First-principles data

BaPb2F6 [I4/mmm] (element: F, temperature: 800, vacancies: 0) was studied in PET-MAD corrected by r²SCAN+U, by classical dynamics, where its log₁₀ F tracer diffusivity (or upper bound) in the defect-free crystal at 800 K from MD with a DFT-corrected potential equals -4.83 cm²/s, its log₁₀ σ_F (ionic, 800 K, perfect crystal, value or upper limit) equals 0.28 log₁₀ of S/cm and its Arrhenius barrier E_act for F diffusion in the ideal crystal, by MD with a DFT-corrected force field equals 0.27 eV. Li2NbF6 (lithium niobium fluoride) [P-31m] was studied in PET-OMat corrected by r²SCAN, by classical dynamics (remark: an upper limit), where its log₁₀ F tracer diffusivity (or upper bound) in the defect-free crystal at 800 K from MD with a DFT-corrected potential equals -8.44 cm²/s and its log₁₀ σ_F (ionic, 800 K, perfect crystal, value or upper limit) equals -3.31 log₁₀ of S/cm.